Computed values

LAK on r2SCAN geometries predicts that an O atom (bonded to 1 In, 1 Ga and 1 Zn; 3.05 Å from the defect) at an O vacancy holding one H (charge +1; as H on metal; the missing O was bonded to 2 Ga and 1 Zn; nearest metals Ga at 1.8 Å, Zn at 2.0 Å, Ga at 2.8 Å, In at 2.9 Å and In at 3.4 Å) in InGaZnO₄ in the amorphous phase (remark: such values missed their lab check; a learned potential made the glass; includes a lasting rearrangement of the glass) has a quadrupole coupling C_Q of ¹⁷O of 4.87 MHz.